When cubic RhCu7 (Fm-3m) is calculated with PBEsol (remark: without LO-TO splitting), the highest-frequency Γ mode without LO–TO splitting is 283 cm⁻¹.
We ran OFR2 on CuHf2As3 (P-4m2) (on the lattice of CuHf2Sb3) and found that its calculated energy band gap is 0.00 eV.
We ran optB88-vdW on cubic Co4Ti3Mn (Im-3m) and found that its net magnetic moment μ is 0.76 μB per atom.
When monoclinic CdHgSTe (Cm) is calculated with HSE12, the calculated energy band gap is 0.91 eV.
We ran LAK on rhombohedral Cd2AuZn3 (R-3m) and found that its density of states within about 0.2 eV of the Fermi energy is 0.238 states/eV per atom.
When rhombohedral Cu2SnCl6 (R3) (biaxial ε_∥ = +3%, (0001) plane) is calculated with PET-OMAD-S+D3(BJ) (machine-learned potential) (remark: without LO-TO splitting), the highest-frequency Γ mode without LO–TO splitting is 288 cm⁻¹.
When monoclinic TaSe2H (Cm) is calculated with HSE06+D3, the volume is 16.9 Å3/atom.
When trigonal GaAl5P5Sb (P3m1) is calculated with PET-OMat-S (machine-learned potential), the volume is 22.2 Å3/atom.